Computed values

According to Boltzmann equation in r²SCAN+U, with Ge's mass set to 118.7, NiGeB₂O₆ (space group R-3) (temperature: 300, mass of: Ge, mass: 118.7) (remark: without scattering by spins) has a Tr(κph)/3 at T = 300 K from the phonon Boltzmann equation at the r2SCAN+U level, with one atomic species assigned a different mass of 19.17 W/m·K, a maximum directional κ_lat at T = 300 K from the phonon BTE with r²SCAN+U force constants and an artificial mass for one element of 21.20 W/m·K, a minimum over directions of the lattice thermal conductivity κl at 300 K from r2SCAN+U Boltzmann transport with mass substitution on one element of 15.09 W/m·K, a ratio of κph in the most conductive direction to that in the least conductive at 300 K with one element assigned a different mass (BTE, r2SCAN with Hubbard U) of 1.41, a directionally averaged lattice thermal conductivity of the isotopically pure crystal at 300 K from the Boltzmann transport equation using r²SCAN+U, with an altered atomic mass for one element of 20.29 W/m·K and an a-axis phonon thermal conductivity κph at T = 300 K (Boltzmann transport, r2SCAN with Hubbard U, one element's mass artificially changed) of 21.20 W/m·K.

At the r²SCAN, from the elastic constants level, Bi₆PbO₁₂ (space group P-1) shows a polycrystalline P-wave velocity VP of 3.55 km s⁻¹, a shear-wave speed in the polycrystal of 1.89 km s⁻¹ and an elastic Debye temperature of 249 K.

According to r2SCAN, Mn₂MgNaGeAs (space group P4mm) has a modulus of rigidity (G) of 34 GPa and an E of 84 GPa.

According to AMSET without the carriers' screening of phonons (r²SCAN's bands fitted to HSE06's, with spin-orbit coupling), BiSn₃CsSb₂ (space group Pnma) (temperature: 900, bands: hse06, carriers: electrons, doping: 19) has an electron POP scattering rate at 900 K (undoped crystal) of 104.1 per ps and a thermoelectric power from AMSET for 10¹⁹ electrons/cm³ at 900 K of -402 uV/K.

According to HSE06, InY₃Se₆ (space group Cmc2₁) has a calculated smallest direct gap of 2.49 eV.

According to HSE06, Mg2W3O8 (space group P213) has a calculated energy band gap of 2.4 eV.

According to r2SCAN, L10 CdPt has a magnetic moment per atom of 0.0 μB/atom.

At the Meep, on r²SCAN with the gap of HSE06 level, Ti₃Bi₃O₁₁ (space group P2/c) shows a wire-grid polarizer extinction ratio at 248 nm of 37.2 dB and a TM transmittance of the wire-grid polarizer at 248 nm of 38 %.

At the derived from displacements and Berry phases for the dielectric response (r²SCAN+U) level, VMgO₃ (space group Pnma) shows a mean polar phonon frequency of 23 1/cm.

At the Boltzmann equation in PET-MAD, on a structure that the potential relaxed and DFT didn't level, ScO2H (space group Pnma) (temperature: 300) shows a mean LTC at 300 K (phonon Boltzmann equation, machine-learned force field) of 14.56 W/m·K, a largest principal value of the lattice thermal conductivity tensor at 300 K (machine learning interatomic potential, phonon BTE) of 23.73 W/m·K, a MLIP-BTE phonon thermal conductivity at 300 K, minimised over all directions of 9.07 W/m·K, a max/min LTC anisotropy at 300 K (MLIP-BTE) of 2.62, an orientation-averaged phonon thermal conductivity at 300 K excluding phonon-isotope scattering (BTE with MLIP force constants) of 14.58 W/m·K and an average phonon linewidth-to-frequency ratio at 300 K from the Boltzmann transport equation with a machine-learned interatomic potential of 1.53 %.

At the r²SCAN+U level, NiK₂F₅ (space group Pnma) shows a magnetic moment per atom of 0.0 μB/atom.

At the r2SCAN level, MgSc₂B₆ (space group P6/mmm) (spin-orbit: if heavy) shows a ρph(300 K) along the best-conducting direction (r2SCAN, SOC-corrected where applicable) of 7.37 μΩ·cm, a resistivity anisotropy ρ_max/ρ_min (r2SCAN, with any spin-orbit correction) of 3.25, a Ziman resistivity ρe-ph at T = 77 K (r²SCAN plus SOC correction, if any) of 0.32 μΩ·cm, a temperature coefficient of the phonon-limited resistivity at 300 K of 0.587 % per K, a τ_Drude (300 K, r2SCAN, SOC-corrected where applicable) of 20.7 fs and a r2SCAN plasma energy including any spin-orbit correction of 4.16 eV.

At the DD-r²SCANH with spin-orbit coupling level, PtRaH₃ (space group C2/c) shows a calculated energy band gap of 2.0 eV.

At the r²SCAN+U level, Al₂FeO₄ (space group I4₁/amd) (temperature: 300) (remark: without scattering by spins) shows a lattice thermal conductivity along the most conductive direction at 300 K (BTE, r2SCAN+U) of 15.49 W/m·K, a κl,avg (300 K, isotopically pure, BTE, r²SCAN+U) of 14.91 W/m·K, an a-axis lattice thermal conductivity κ_lat at 300 K (r2SCAN+U, phonon BTE) of 15.49 W/m·K, a b-axis κL at 300 K from the phonon BTE with r2SCAN+U of 15.49 W/m·K and a lattice thermal conductivity along the c axis at 300 K (BTE, r2SCAN+U) of 13.59 W/m·K.

At the r²SCAN, from the Fermi surface level, ScB₄ (space group P4/mbm) shows a ⟨ħω_p⟩ of 3.27 eV.

At the AMSET without the carriers' screening of phonons (r²SCAN's bands fitted to HSE06's, with spin-orbit coupling) level, Au₂SbAsTe₂ (space group P2₁/c) (temperature: 600, bands: hse06, carriers: electrons, doping: 19) shows a thermoelectric power from AMSET for 10¹⁹ electrons/cm³ at 600 K of -376 uV/K, a (S²σ)_max (n-type, T = 600 K, AMSET) of 179.7 μW/(cm K²), a maximum n-type power factor along the best axis at 600 K (AMSET) of 263.7 μW/(cm K²), an n-type power factor anisotropy at 600 K (AMSET, best-axis peak over worst-axis value at the same doping) of 2.1 and a peak n-type ZT at 600 K with an assumed lattice thermal conductivity of 2.91.